Calculated properties

Compound; System; Method; Remark; Oxygen-17 quadrupolar coupling C_Q [MHz]
a-InGaZnO4 at a low density of 5.24 g/cm³; O atom (bonded to 1 In, 1 Ga and 2 Zn at 1.90 to 2.15 Å), defect-free, quenched sample 4; HSE06 on r2SCAN geometries; "such values missed their lab check; a learned potential made the glass"; -2.54